Calculated properties

Within optB88-vdW//rev-vdW-DF2, cyclo[C(CH2CH3)CH2CH2CH2CH2]_ads → cyclo[C(CH2CH3)CH2CH2CH2CH]_ads + H_ads at the ruthenium (10-11) surface (remark: the same calculation in rev-vdW-DF2 missed its lab check) is found to have a forward barrier E_a,fwd, referenced to the adsorbed reactant of 0.05 eV.
Within rev-vdW-DF2, the reaction Mo(CH2CHCH2)Cp(CO)2* → Mo(cyclo[CCHCHCHCH])(CH2CHCH2)(CO)2* + H* on Mo(321) (remark: this method missed its lab check; a lower path, on which other bonds change too, may exist; the barrier may be far too high, as the path may not begin at the reactant's lowest pose) is found to have a forward barrier E_a,fwd, referenced to the adsorbed reactant of 2.18 eV and an apparent activation energy relative to the gas-phase reactant of -3.50 eV.